1. initially clean Ag(111) after adsorption of 20.8 H atoms per nm², removal of one surface atom as Ag(g), A = 0.86 nm² per surface cell: rev-vdW-DF2//r²SCAN+rVV10 (remark: not checked against measurements; a rebuilt layer, which a real surface needn't reach; an upper bound) ΔE_removal at the most favorable site found, with any ligands drawn from the surface 3.15 eV
2. otherwise bare NiSi(010) slab (Pnma, with b the smallest lattice parameter) carrying 10.6 S adatoms per nm², removal of one surface atom as SiS(g), A = 1.13 nm² per surface cell: rev-vdW-DF2//r²SCAN+rVV10 (remark: not checked against measurements; a rebuilt layer, which a real surface needn't reach; an upper bound; the starting surface has a lower form) ΔE_removal at the most favorable site found, with any ligands drawn from the surface 2.96 eV
3. initially clean Au(111) after adsorption of 6.9 F atoms per nm², removal of one surface atom as AuF3(g), A = 0.87 nm² per surface cell: RPBE//r²SCAN+rVV10 (remark: not checked against measurements; a rebuilt layer, which a real surface needn't reach; an upper bound) ΔE_removal at the most favorable site found, with any ligands drawn from the surface 1.67 eV
4. initially clean Ru(10-10) after adsorption of 17.4 F atoms per nm², removal of one surface atom as RuF4(g), A = 0.92 nm² per surface cell: r²SCAN+rVV10 (remark: not checked against measurements; a rebuilt layer, which a real surface needn't reach; an upper bound; its electronic state is in doubt; r2SCAN+rVV10's magnetism here may be an artefact) ΔE_removal at the most favorable site found, with any ligands drawn from the surface 1.23 eV
5. Br-terminated Si(100)-(2×1), one Br per dimer atom, after substituting F for 1.7 Br per nm², removal of one surface atom as SiF(g), A = 1.18 nm² per surface cell: RPBE//r²SCAN+rVV10 (remark: not checked against measurements; an upper bound) ΔE_removal at the most favorable site found, with any ligands drawn from the surface 5.10 eV
6. initially clean GaN(10-10) after adsorption of 12.2 Cl atoms per nm², removal of one surface atom as GaCl3(g), A = 0.99 nm² per surface cell: rev-vdW-DF2//r²SCAN+rVV10 (remark: not checked against measurements; a rebuilt layer, which a real surface needn't reach; an upper bound) ΔE_removal at the most favorable site found, with any ligands drawn from the surface 1.61 eV
7. restructured C54 TiSi2(001) with 3.8 I nm⁻² adsorbed on the initially bare surface, removal of one surface atom as TiI(g), A = 1.57 nm² per surface cell: RPBE//r²SCAN+rVV10 (remark: not checked against measurements; a rebuilt layer, which a real surface needn't reach; an upper bound; r2SCAN+rVV10's magnetism here may be an artefact) ΔE_removal at the most favorable site found, with any ligands drawn from the surface 5.20 eV
8. initially clean InP(110) after adsorption of 16.3 Br atoms per nm², removal of one surface atom as PBr3(g), A = 1.47 nm² per surface cell: HSE06//r²SCAN+rVV10 (remark: not checked against measurements; a lower structure may exist; a rebuilt layer, which a real surface needn't reach; an upper bound) ΔE_removal at the most favorable site found, with any ligands drawn from the surface -0.63 eV